First-principles data

## hydroxylated monoclinic ZrO2(-111), with 4.5 bridging OH per nm², surface Zr atom (bonded to 6 O, and to Se of the adsorbate; 1.7 Å below the adsorbate-free surface's top heavy atom) beside reacted H2Se (split into HSe (on Zr) and H (on O)), coverage 0.75 per nm²
HSE06 ΔSCF on r2SCAN+rVV10 geometries results
remark: its lab check passed, but had no case like this; its calibration, in a metal, may not carry over; other products may be lower; less sure for a transition metal in a compound
binding energy E_b of the zirconium 3d5/2 level with respect to the vacuum level of the surface without adsorbates (calibrated to one measured line): 185.99 eV